When MgZn3Se4 (I-42m) is calculated with DFT (PBE), the formation energy is -0.84 eV per atom.